Relaxed structures from a DFT study of a Si vacancy near the interface of HfO2/SiO2 on Si(110)

They can include metastable forms and reference structures, such as a clean host or a free molecule. Learned potentials proposed many of the starting structures, and made any amorphous part.

A periodic cell (H4Hf34O130Si121, charge +2), relaxed in r2SCAN:
289
Lattice="10.8885 0 0 0 11.549 0 -0.6497 0.8591 35.8661" pbc="T T T"
O 10.686 7.713 0.04
Si 6.691 7.858 0.066
Si 7.81 9.972 0.15
Si 2.725 5.26 0.167
Si 7.939 5.828 0.186
Si 6.662 3.855 0.267
Si 2.79 10.243 0.263
Si 6.418 0.295 0.362
Si 2.581 2.012 0.422
Si 8.023 1.961 0.382
Si 0.995 3.762 0.43
Si 1.055 0.189 0.508
Si 10.401 7.779 1.72
Si 5.341 7.817 2.041
Si 3.965 5.873 2.098
Si 9.175 9.773 2.11
Si 5.355 3.945 2.241
Si 9.162 5.834 2.205
Si 3.933 9.716 2.225
Si 5.201 0.147 2.313
Si 9.342 2.008 2.302
Si 3.902 2.083 2.329
Si 10.64 0.059 2.403
Si 10.605 3.967 2.354
Si 1.061 7.803 3.785
Si 2.499 5.919 4.016
Si 6.554 7.81 4.092
Si 2.473 9.683 4.086
Si 7.936 9.716 4.122
Si 6.608 0.106 4.189
Si 7.942 2.04 4.19
Si 2.476 2.067 4.195
Si 1.141 4 4.203
Si 6.608 3.982 4.215
Si 7.935 5.911 4.184
Si 1.18 11.644 4.217
Si 10.704 7.82 5.902
Si 3.829 5.914 6.016
Si 5.206 7.817 6.026
Si 3.846 9.727 6.041
Si 9.311 9.725 6.046
Si 3.862 2.055 6.095
Si 9.322 2.057 6.118
Si 5.203 3.989 6.088
Si 10.674 3.998 6.143
Si 9.318 5.926 6.075
Si 5.206 11.663 6.069
Si 10.669 11.66 6.091
Si 1.16 7.842 7.902
Si 2.513 2.065 8.024
Si 7.939 2.066 8.041
Si 6.579 3.996 8.006
Si 2.515 5.909 8.001
Si 7.942 5.927 7.986
Si 6.549 7.826 7.965
Si 7.927 9.737 7.983
Si 2.522 9.754 7.998
Si 1.166 11.678 7.976
Si 6.573 11.68 7.989
Si 1.153 3.989 8.078
Si 10.639 11.674 9.821
Si 9.36 5.947 9.858
Si 5.199 7.834 9.906
Si 10.7 7.866 9.86
Si 9.293 9.759 9.911
Si 5.218 11.696 9.917
Si 3.845 2.086 9.974
Si 9.344 2.07 9.967
Si 5.258 3.983 9.959
Si 10.674 4.018 10.022
Si 3.857 5.886 9.979
Si 3.853 9.771 9.977
Si 6.65 7.835 11.747
Si 1.071 11.692 11.71
Si 2.322 2.126 11.813
Si 6.804 3.983 11.768
Si 8.046 5.957 11.765
Si 1.183 7.831 11.807
Si 6.618 11.723 11.799
Si 8.058 2.016 11.947
Si 2.495 5.907 11.947
Si 2.472 9.8 11.929
Si 7.989 9.778 11.894
Si 0.978 4.031 12.094
Si 5.321 4.062 13.498
Si 5.109 0.394 13.563
Si 3.785 2.301 13.575
Si 5.348 7.974 13.67
Si 4.054 9.884 13.727
Si -0.169 11.701 13.676
Si 4.023 5.974 13.778
Si 9.237 5.979 13.779
Si -0.121 7.77 13.754
Si 9.447 9.677 13.816
Si 9.176 1.876 14.101
Si 10.394 3.975 14.152
O 1.198 11.879 14.633
H 5.879 0.64 14.783
H 8.229 6.201 14.855
O 6.33 8.334 14.934
O 3.241 2.744 15.1
O 5.584 3.918 15.162
O 0.797 7.803 15.15
O 3.452 5.432 15.256
O 8.709 9.337 15.253
O 8.21 1.453 15.387
O 3.838 9.678 15.354
O 0.2 4.226 15.649
Si 4.062 3.994 15.83
Si 7.237 9.227 15.935
O 6.812 10.789 16.122
Si 1.232 11.549 16.212
O 0.403 10.163 16.327
Si 0.882 8.63 16.54
Si 7.6 0.576 16.644
Si 3.417 9.902 16.886
O 2.684 11.35 16.88
O 0.506 1.165 17.001
Si -0.157 4.506 17.201
O 2.376 8.68 17.166
O 7.16 8.484 17.348
O 4.019 3.897 17.416
O 9.377 5.39 17.364
O 6.539 1.435 17.541
O 8.786 11.64 17.637
O -0.097 8.053 17.659
O 10.409 3.169 18.043
O 1.039 5.269 17.985
O 4.493 9.922 18.093
Si 0.486 1.938 18.401
Si 8.637 5.774 18.731
O 7.044 5.904 18.678
O 1.94 2.336 19.013
Si 6.527 1.833 19.126
O 8.98 7.353 19.175
Hf 6.856 7.958 19.204
Si 10.477 8.033 19.228
O 7.314 3.201 19.362
Hf 3.66 3.748 19.357
Hf 9.132 11.159 19.51
O -0.095 1.019 19.641
Si 1.251 5.571 19.591
O 4.782 7.941 19.695
Si 4.223 9.515 19.666
O 5.019 2.087 19.769
O 2.839 5.596 19.81
O 7.717 9.647 19.894
O 7.277 0.643 19.984
O 0.599 7.02 19.968
O 10.383 9.469 19.973
O 9.003 5.018 20.118
O 2.731 9.832 20.149
O 0.582 4.413 20.498
O 5.028 4.817 20.527
O 5.231 10.181 20.742
Hf 7.007 4.584 20.758
Hf 1.625 1.493 21.083
O 3.004 2.992 21.142
O 6.715 6.762 21.056
Hf 4.52 6.685 21.456
Hf 6.921 10.793 21.617
O 9.044 11.32 21.551
O 3.192 12.068 21.818
Hf 4.606 2.149 21.987
Hf 10.116 4.716 21.956
O 0.736 11.236 22.009
O 6.405 3.103 22.102
O 9.56 7.468 22.125
O 3.11 8.003 22.055
Hf 2.501 10.033 22.164
Hf 10.005 9.465 22.252
O 8.089 5.063 22.568
O 7.807 9.243 22.626
O 5.682 12.056 22.649
O 9.469 2.921 22.718
O 1.036 2.202 22.841
O 3.431 5.614 22.823
Hf 7.756 7.152 22.866
O 0.547 5.588 23.043
O 0.96 8.816 22.968
O 5.625 7.438 23.161
Hf 10.163 0.92 23.258
Hf 1.806 7.024 23.491
O 3.79 2.942 23.741
Hf 7.609 2.959 23.787
O 3.795 10.054 23.801
O 8.259 1.016 23.927
O 9.817 10.531 23.915
O 6.029 4.733 24.519
Hf 4.061 4.886 24.554
Hf 4.962 11.726 24.581
Hf 1.918 2.368 24.748
Hf 4.905 8.538 24.679
O 6.295 10.181 24.664
O 8.386 6.75 24.819
O 6.085 1.912 24.862
O 3.355 7.149 24.881
O 0.205 1.209 25.046
O 3.123 0.848 25.272
O 2.142 4.347 25.316
O 0.715 6.887 25.437
Hf 8.292 10.61 25.415
O 8.011 3.553 25.688
O 9.704 9.276 26.038
Hf 7.21 5.477 26.087
O 5.923 7.14 26.067
Hf 9.821 7.402 26.195
O 8.896 12.099 26.511
O 5.205 11.84 26.638
O 3.982 5.486 26.702
O 4.553 9.287 26.671
Hf 6.509 2.333 26.789
Hf 1.829 5.762 26.831
O 1.616 2.148 26.909
O 7.394 9.956 27.113
Hf -0.103 12.134 27.089
O 4.473 2.607 27.277
Hf 3.252 0.879 27.425
O 8.612 6.221 27.434
O 1.741 10.915 27.408
O 6.35 4.255 27.498
Hf 4.548 7.424 27.543
O 0.177 4.843 27.659
O 2.505 7.602 27.672
Hf 5.765 10.341 27.964
O -0.135 7.565 28.11
Hf 1.19 9.118 28.315
Hf 4.467 4.287 28.416
O 6.834 1.325 28.474
O -0.412 1.854 28.503
O 2.511 4.639 28.513
O -0.471 10.469 28.576
Hf 1.054 3.157 28.698
O 5.469 8.607 29.018
Hf 9.819 5.857 29.104
O 5.058 6.142 29.092
O 4.266 11.518 29.054
O 2.625 1.939 29.31
O 8.233 4.881 29.875
O 8.204 11.333 29.934
Si 7.361 1.161 29.993
Si 9.688 10.719 30.006
O 1.86 9.037 30.122
O 0.187 4.417 30.204
O 4.764 3.388 30.293
O 8.309 2.357 30.497
Hf 4.137 1.261 30.574
Hf 5.552 7.336 30.69
O 9.516 9.36 30.812
O -0.172 11.673 30.828
O 6.063 0.992 30.939
O 9.825 6.859 30.878
Si 8.15 3.85 31.103
O 7.363 7.795 31.332
O 4.11 8.422 31.444
Si 8.954 8.044 31.544
Si 2.521 8.563 31.523
Si 5.219 4.131 31.701
O 4.933 5.692 31.742
O 0.526 2.458 31.837
Si 0.029 4.003 31.771
O 6.791 3.903 31.979
O 1.871 7.152 32.017
Si -0.096 0.997 32.155
O 9.363 4.101 32.18
O 3.333 11.921 32.15
O 4.342 3.165 32.729
O 2.121 9.596 32.701
O 9.31 1.085 32.815
O 0.979 4.841 32.781
Si 2.346 11.124 33.114
O 9.203 8.375 33.162
O 0.911 11.848 33.217
Si 1.381 6.316 33.272
O 0.185 6.953 34.159
Si 4.238 3.004 34.331
Si 8.885 1.122 34.355
O 2.542 6.25 34.486
Si 9.686 7.687 34.529
O 2.869 11.008 34.702
O 8.039 2.445 34.768
O 2.685 2.93 34.821
H 5.084 8.667 34.788
O 8.143 11.279 34.756
O 4.935 1.637 34.869
O 4.914 4.347 34.955
O 8.534 6.621 34.965
H -0.448 4.454 35.056
O -0.621 1.283 35.169

A periodic cell (H4Hf34O130Si121, charge +2), relaxed in r2SCAN:
289
Lattice="10.8885 0 0 0 11.549 0 -0.6497 0.8591 35.8661" pbc="T T T"
Si 8.021 5.658 0.129
Si 6.755 7.703 0.135
Si 2.518 6.182 0.181
O 2.138 7.831 0.191
Si 2.664 9.45 0.218
Si 7.77 9.842 0.198
Si 2.501 2.01 0.341
Si 6.422 0.227 0.4
Si 6.68 3.745 0.368
Si 8.083 1.852 0.461
Si 1.195 4.058 0.459
Si 1.228 11.449 0.482
Si 9.311 5.777 2.148
Si 3.982 5.898 2.087
Si 9.26 9.797 2.144
Si 5.437 7.748 2.159
Si 3.975 9.615 2.188
Si 5.157 0.089 2.316
Si 3.847 2.024 2.285
Si 9.462 1.966 2.332
Si 5.28 3.905 2.256
Si 10.748 3.925 2.356
Si 10.804 11.584 2.407
Si 10.405 7.8 2.511
Si 2.592 5.867 4.076
Si 2.596 9.67 4.139
Si 2.532 2.026 4.221
Si 8.016 2.004 4.196
Si 6.641 3.928 4.182
Si 8.008 5.854 4.169
Si 1.188 7.781 4.157
Si 6.668 7.769 4.152
Si 8.003 9.697 4.184
Si 6.636 11.638 4.159
Si 1.207 3.967 4.258
Si 1.249 11.6 4.281
Si 3.936 2.027 6.108
Si 9.374 2.023 6.141
Si 5.287 3.955 6.109
Si 3.913 5.877 6.065
Si 9.371 5.864 6.096
Si 5.292 7.78 6.071
Si 10.721 7.79 6.131
Si 3.94 9.7 6.089
Si 9.369 9.724 6.116
Si 5.292 11.635 6.093
Si 10.74 11.639 6.145
Si 10.741 3.953 6.186
Si 2.591 2.034 8.046
Si 6.638 3.957 8.04
Si 2.59 5.869 8.049
Si 7.995 5.884 8.013
Si 1.241 7.809 8.037
Si 6.618 7.794 8.007
Si 2.596 9.73 8.041
Si 7.977 9.716 8.04
Si 1.238 11.652 8.018
Si 6.633 11.661 8.027
Si 8.007 2.036 8.075
Si 1.221 3.955 8.114
Si 9.424 5.912 9.881
Si 5.258 7.804 9.939
Si 10.705 11.65 9.856
Si 9.407 2.044 9.996
Si 3.901 2.059 10.006
Si 5.316 3.949 9.994
Si 3.923 5.853 10.021
Si -0.134 7.836 9.953
Si 3.916 9.745 10.016
Si 9.358 9.738 9.954
Si 5.275 11.672 9.953
Si -0.148 3.987 10.056
Si 1.126 11.67 11.745
Si 2.378 2.102 11.842
Si 6.859 3.952 11.799
Si 8.099 5.925 11.783
Si 6.713 7.808 11.768
Si 6.676 11.7 11.832
Si 1.245 7.8 11.875
Si 8.045 9.754 11.926
Si 8.115 1.99 11.972
Si 2.555 5.875 11.984
Si 2.522 9.776 11.96
Si 1.035 4.005 12.125
Si 5.38 4.037 13.533
Si 5.158 0.373 13.588
Si 3.838 2.281 13.601
Si 5.397 7.954 13.675
Si 4.103 9.863 13.74
Si -0.126 11.683 13.7
Si 4.083 5.95 13.803
Si 9.283 5.952 13.797
Si -0.072 7.739 13.801
Si 9.506 9.655 13.837
Si 9.22 1.859 14.122
Si 10.445 3.952 14.165
O 1.235 11.865 14.666
H 5.91 0.621 14.819
H 8.27 6.164 14.871
O 6.383 8.321 14.935
O 3.288 2.724 15.128
O 5.634 3.892 15.202
O 0.826 7.761 15.21
O 3.507 5.418 15.286
O 8.764 9.332 15.28
O 8.241 1.449 15.409
O 3.874 9.651 15.369
O 0.251 4.213 15.667
Si 4.107 3.976 15.85
Si 7.283 9.217 15.93
O 6.849 10.773 16.137
Si 1.262 11.526 16.238
O 0.44 10.138 16.358
Si 0.92 8.607 16.582
Si 7.613 0.572 16.651
Si 3.452 9.889 16.892
O 2.718 11.337 16.898
O 0.52 1.127 17.036
Si -0.124 4.496 17.208
O 2.417 8.666 17.199
O 7.197 8.464 17.339
O 4.044 3.884 17.441
O 9.417 5.391 17.373
O 6.527 1.413 17.543
O -0.057 8.04 17.71
O 8.791 11.655 17.668
O 10.423 3.158 18.043
O 1.072 5.249 18.009
O 4.531 9.922 18.1
Si 0.485 1.922 18.418
O 7.054 5.887 18.647
Si 8.644 5.761 18.724
O 1.941 2.316 19.036
Si 6.502 1.818 19.123
O 8.977 7.34 19.189
Hf 6.855 7.948 19.174
Si 10.474 8.018 19.266
O 7.295 3.183 19.357
Hf 3.642 3.721 19.361
Hf 9.114 11.163 19.532
Si 1.248 5.548 19.616
O -0.108 1.029 19.672
O 4.78 7.944 19.691
Si 4.212 9.516 19.66
O 4.996 2.072 19.78
O 2.837 5.596 19.856
O 7.688 9.65 19.88
O 7.255 0.639 19.996
O 0.577 6.984 20.011
O 10.366 9.464 19.997
O 8.998 4.992 20.111
O 2.708 9.828 20.119
O 0.584 4.351 20.48
O 5.017 4.781 20.525
Hf 6.995 4.559 20.751
O 5.182 10.193 20.762
O 6.698 6.717 21.005
Hf 1.584 1.529 21.116
O 2.982 3.004 21.176
Hf 4.479 6.657 21.402
Hf 6.878 10.796 21.611
O 9.015 11.329 21.587
O 3.158 0.53 21.781
Hf 10.099 4.63 21.93
Hf 4.579 2.141 22.003
O 3.1 8.013 22.024
O 6.391 3.084 22.106
O 9.548 7.509 22.094
Hf 2.491 10.047 22.13
O 0.704 11.25 22.053
Hf 9.977 9.476 22.25
O 8.098 5.046 22.564
O 7.746 9.236 22.571
O 9.438 2.843 22.707
O 5.664 12.062 22.687
O 3.371 5.61 22.801
Hf 7.729 7.169 22.771
O 1.011 2.188 22.916
O 0.946 8.832 22.938
O 0.508 5.58 22.955
O 5.597 7.442 23.069
Hf 10.144 0.886 23.319
Hf 1.769 7.023 23.418
O 3.815 10.124 23.736
O 3.733 2.918 23.77
Hf 7.584 2.927 23.791
O 8.266 1.008 24.047
O 9.742 10.457 23.971
O 5.925 4.774 24.45
Hf 3.955 4.876 24.54
Hf 4.871 8.563 24.549
Hf 5.011 11.745 24.648
O 8.296 6.895 24.744
O 6.34 10.209 24.695
Hf 1.903 2.33 24.808
O 3.325 7.216 24.813
O 6.054 1.962 24.871
O 0.194 1.152 25.121
O 2.026 4.311 25.315
O 0.642 6.838 25.282
O 3.171 0.841 25.389
Hf 8.31 10.593 25.526
O 7.941 3.621 25.668
Hf 7.09 5.557 25.96
O 5.829 7.188 25.979
Hf 9.797 7.448 26.049
O 9.898 9.354 26.248
O 4.492 9.378 26.512
O 8.867 12.073 26.626
O 3.807 5.499 26.653
O 5.35 11.941 26.731
Hf 6.485 2.452 26.826
Hf 1.64 5.773 26.834
O 1.603 2.117 26.998
O 7.383 9.825 27.179
Hf -0.117 12.113 27.169
O 4.433 2.64 27.331
O 8.568 6.234 27.265
O 6.202 4.416 27.398
Hf 4.358 7.461 27.372
Hf 3.274 0.908 27.513
O 2.384 7.672 27.485
O 1.693 10.926 27.464
O 0.082 4.624 27.598
O 0.003 7.241 27.824
Hf 5.682 10.274 27.889
Hf 1.018 9.109 28.182
Hf 4.361 4.352 28.421
O -0.409 1.802 28.621
O 7.11 1.928 28.616
O 2.399 4.705 28.55
Hf 1.037 3.127 28.752
O 10.351 10.42 28.752
Hf 9.718 5.767 28.855
O 5.001 8.685 28.905
O 4.881 6.234 28.986
O 4.387 11.601 29.102
O 2.662 1.978 29.406
O 8.136 5.042 29.94
O 1.768 9.017 29.938
O 8.326 11.635 29.99
Si 7.51 1.466 30.104
O 0.047 4.443 30.233
O 9.735 7.224 30.188
Si 9.703 10.829 30.188
O 4.789 3.517 30.312
Hf 5.304 7.455 30.54
O 7.154 8.118 30.482
Hf 4.22 1.317 30.664
O 8.438 2.605 30.867
O 6.164 1.221 30.966
Si 8.67 8.093 31.009
O -0.065 11.727 30.959
O 9.328 9.566 31.135
Si 8.082 4.126 31.225
O 3.966 8.581 31.425
Si 2.369 8.693 31.403
Si 5.164 4.265 31.738
O 4.833 5.819 31.702
Si 0.068 4.175 31.818
O 1.733 7.277 31.888
O 0.232 2.614 32.03
O 6.761 4.187 32.122
O 3.471 11.902 32.231
Si -0.079 1.046 32.302
O 9.375 4.77 32.362
O 8.451 7.371 32.473
O 1.862 9.792 32.461
O 4.376 3.201 32.734
O 1.193 4.906 32.693
O 9.327 0.94 32.928
Si 1.321 6.459 33.184
Si 2.384 11.144 33.157
O 1.086 12.11 33.304
Si 9.188 6.292 33.362
O -0.207 6.779 33.664
Si 4.292 2.989 34.357
Si 8.877 0.905 34.464
O 2.283 6.717 34.467
O 8.339 6.072 34.695
O 2.812 10.704 34.688
O 7.963 11.135 34.706
O 2.742 2.941 34.809
O 4.998 1.612 34.873
O 8.184 2.321 34.88
O 5.024 4.314 34.95
H 5.111 8.537 34.886
H -0.414 4.71 35.202
O 10.205 12.278 35.324

A periodic cell (H4Hf34O130Si121, charge +2), relaxed in r2SCAN:
289
Lattice="10.8885 0 0 0 11.549 0 -0.6497 0.8591 35.8661" pbc="T T T"
Si 6.733 7.718 0.123
Si 1.108 3.826 0.206
Si 7.965 5.658 0.154
Si 2.814 9.717 0.157
Si 7.849 9.822 0.212
Si 2.56 1.95 0.264
Si 6.48 0.214 0.397
Si 6.635 3.757 0.395
Si 8.091 1.877 0.482
Si 1.225 11.5 0.456
Si 1.973 6.798 0.746
Si 9.332 5.777 2.122
Si -0.035 7.57 2.091
Si 5.382 7.773 2.132
Si 9.442 9.624 2.061
Si 5.179 3.969 2.228
Si 3.818 5.98 2.193
Si 4.001 9.698 2.197
Si 5.199 0.146 2.301
Si 3.828 2.045 2.262
Si 9.53 1.956 2.294
Si 10.807 3.962 2.255
Si 10.823 11.535 2.381
Si 8.037 2.041 4.147
Si 6.614 3.955 4.136
Si 8.021 5.841 4.101
Si 1.179 7.753 4.147
Si 6.678 7.764 4.105
Si 2.595 9.648 4.127
Si 8.086 9.653 4.058
Si 6.727 11.623 4.098
Si 2.526 2.014 4.204
Si 1.233 3.972 4.216
Si 2.606 5.885 4.222
Si 1.257 11.583 4.263
Si 5.327 7.778 6.05
Si 5.339 11.625 6.032
Si 3.964 2.007 6.074
Si 9.376 2.031 6.111
Si 5.312 3.935 6.099
Si 10.738 3.958 6.137
Si 3.964 5.864 6.135
Si 9.365 5.867 6.055
Si 10.728 7.791 6.087
Si 3.969 9.693 6.057
Si 9.358 9.707 6.069
Si 10.726 11.629 6.112
Si 2.6 2.024 8.009
Si 6.659 3.946 8.029
Si 8.008 5.88 7.983
Si 1.242 7.807 8.003
Si 6.634 7.792 7.997
Si 2.608 9.726 8.006
Si 7.989 9.714 8.008
Si 1.239 11.644 7.983
Si 6.644 11.654 7.995
Si 8.021 2.028 8.057
Si 1.233 3.947 8.071
Si 2.596 5.868 8.067
Si -0.167 11.643 9.837
Si 9.437 5.906 9.855
Si -0.118 7.833 9.928
Si 5.261 7.801 9.923
Si 9.37 9.733 9.928
Si 5.277 11.67 9.917
Si 9.422 2.034 9.977
Si 3.903 2.054 9.98
Si 5.32 3.944 9.976
Si -0.137 3.98 10.023
Si 3.926 5.849 10.031
Si 3.919 9.742 9.991
Si 1.136 11.667 11.732
Si 2.389 2.099 11.83
Si 6.862 3.947 11.785
Si 8.105 5.92 11.755
Si 6.718 7.804 11.754
Si 6.677 11.696 11.797
Si 1.248 7.798 11.862
Si 2.529 9.773 11.942
Si 8.048 9.754 11.898
Si 8.119 1.985 11.951
Si 2.557 5.871 11.988
Si 1.039 3.998 12.106
Si 5.389 4.032 13.53
Si 5.167 0.363 13.563
Si 3.849 2.274 13.594
Si 5.402 7.947 13.665
Si 4.107 9.855 13.725
Si -0.125 11.679 13.685
Si 4.088 5.942 13.803
Si 9.282 5.948 13.776
Si -0.08 7.74 13.782
Si 9.499 9.656 13.818
Si 9.219 1.853 14.107
Si 10.441 3.948 14.154
O 1.231 11.859 14.662
H 5.952 0.597 14.776
H 8.265 6.161 14.847
O 6.377 8.32 14.934
O 3.298 2.715 15.124
O 5.643 3.885 15.202
O 0.808 7.763 15.201
O 3.517 5.412 15.291
O 8.755 9.343 15.264
O 8.242 1.443 15.401
O 3.867 9.65 15.355
O 0.235 4.209 15.666
Si 4.115 3.967 15.848
Si 7.279 9.217 15.924
O 6.843 10.77 16.151
Si 1.258 11.522 16.233
O 0.427 10.139 16.362
Si 7.61 0.575 16.645
Si 0.904 8.606 16.572
Si 3.443 9.878 16.878
O 2.712 11.327 16.896
O 0.524 1.127 17.037
Si -0.136 4.488 17.208
O 2.405 8.657 17.184
O 7.197 8.46 17.335
O 4.045 3.875 17.443
O 9.406 5.385 17.384
O 6.524 1.421 17.536
O -0.069 8.038 17.706
O 8.786 11.665 17.671
O 10.411 3.151 18.047
O 1.06 5.235 18.02
O 4.517 9.899 18.095
Si 0.479 1.918 18.418
Si 8.634 5.756 18.734
O 7.043 5.882 18.657
O 1.929 2.323 19.046
Si 6.494 1.819 19.116
O 8.965 7.337 19.191
Hf 6.846 7.944 19.166
Si 10.463 8.017 19.26
O 7.282 3.185 19.363
Hf 3.626 3.721 19.359
Hf 9.105 11.165 19.53
Si 1.234 5.545 19.625
O -0.112 1.024 19.675
O 4.769 7.931 19.701
Si 4.195 9.501 19.654
O 4.986 2.07 19.779
O 2.823 5.591 19.866
O 7.675 9.649 19.874
O 7.24 0.638 19.99
O 0.563 6.983 20.01
O 10.351 9.462 19.996
O 8.986 4.994 20.128
O 2.691 9.8 20.12
O 0.57 4.357 20.507
O 5.001 4.776 20.539
Hf 6.983 4.557 20.759
O 5.163 10.191 20.752
O 6.685 6.713 21.015
Hf 1.568 1.532 21.123
O 2.971 3.002 21.186
Hf 4.472 6.652 21.413
Hf 6.862 10.788 21.597
O 8.996 11.333 21.586
O 3.143 12.069 21.76
Hf 4.575 2.122 21.983
Hf 10.088 4.652 21.954
O 6.38 3.077 22.114
O 9.533 7.496 22.095
O 3.09 8.005 22.052
Hf 2.473 10.041 22.126
O 0.688 11.242 22.054
Hf 9.958 9.47 22.246
O 8.08 5.041 22.582
O 7.727 9.228 22.56
O 9.44 2.851 22.724
O 5.655 12.055 22.687
O 3.366 5.611 22.838
Hf 7.716 7.168 22.782
O 1.007 2.162 22.947
O 0.926 8.827 22.948
O 0.501 5.593 22.992
O 5.584 7.435 23.078
Hf 10.136 0.873 23.337
Hf 1.763 7.035 23.455
O 3.798 10.135 23.729
O 3.726 2.873 23.785
Hf 7.582 2.935 23.797
O 9.706 10.458 23.954
O 8.271 1.02 24.09
Hf 3.951 4.816 24.536
O 5.92 4.765 24.455
Hf 4.856 8.575 24.543
O 6.315 10.215 24.692
Hf 4.991 11.748 24.652
Hf 1.882 2.287 24.833
O 8.306 6.905 24.756
O 6.05 1.956 24.882
O 3.297 7.262 24.865
O 0.201 1.081 25.15
O 2.01 4.275 25.333
O 0.626 6.844 25.341
O 3.145 0.805 25.424
Hf 8.282 10.625 25.534
O 7.94 3.628 25.67
Hf 7.095 5.571 25.956
O 5.824 7.186 25.976
Hf 9.784 7.5 26.086
O 9.815 9.402 26.217
O 4.477 9.373 26.507
O 3.793 5.487 26.634
O 5.331 11.925 26.739
O 8.889 12.063 26.679
Hf 6.482 2.455 26.826
Hf 1.635 5.736 26.829
O 1.577 2.082 27.025
O 7.341 9.841 27.188
Hf -0.102 12.028 27.217
O 4.431 2.631 27.346
O 8.562 6.259 27.276
Hf 4.326 7.464 27.344
O 6.201 4.416 27.387
Hf 3.259 0.89 27.544
O 0.065 4.648 27.635
O 2.353 7.615 27.582
O 1.727 10.852 27.66
O -0.063 7.349 27.912
Hf 5.647 10.271 27.906
Hf 4.363 4.367 28.393
O 2.394 4.679 28.541
Hf 1.098 9.01 28.487
O 7.12 1.908 28.602
O -0.382 1.739 28.662
Hf 1.018 3.115 28.774
Hf 9.703 5.813 28.873
O 4.899 6.254 28.95
O 4.817 8.72 28.925
O -0.513 10.305 28.874
O 4.405 11.625 29.118
O 2.65 1.991 29.413
O 8.101 5.024 29.869
O 8.34 11.618 29.99
Si 7.531 1.453 30.086
O 4.796 3.541 30.278
O 0.071 4.533 30.274
O 9.657 7.208 30.287
O 7.098 8.241 30.287
O 1.657 8.595 30.309
Si 9.686 10.788 30.269
Hf 5.274 7.495 30.507
Hf 4.261 1.391 30.634
O 8.458 2.609 30.825
O 6.198 1.243 30.967
Si 8.538 8.115 30.986
O -0.081 11.708 31.019
Si 8.049 4.118 31.158
O 9.244 9.555 31.237
O 3.986 8.527 31.579
Si 5.159 4.292 31.704
O 4.821 5.839 31.657
Si 2.403 8.617 31.764
Si -0.006 4.245 31.852
O 0.205 2.682 32.009
O 6.749 4.195 32.077
O 3.503 12.048 32.201
Si -0.088 1.108 32.31
O 9.268 4.795 32.319
O 8.069 7.304 32.365
O 1.933 9.943 32.526
O 4.4 3.215 32.699
O 1.967 7.414 32.823
O 9.317 1.013 32.928
O 0.976 5.006 32.886
Si 2.443 11.325 33.159
Si 8.9 6.3 33.266
O 1.109 12.242 33.303
O -0.555 6.977 33.506
Si 0.965 6.474 33.591
Si 4.377 2.96 34.318
Si 8.862 0.938 34.462
O 8.169 6.017 34.645
O 2.988 11.03 34.674
O 7.95 11.162 34.671
O 5.128 1.612 34.826
O 2.823 2.862 34.757
H 5.126 8.566 34.841
O 8.188 2.361 34.889
O 5.052 4.31 34.92
H -0.58 4.48 35.032
O 1.16 6.296 35.31
O 10.203 12.28 35.302
O 1.723 8.978 35.734
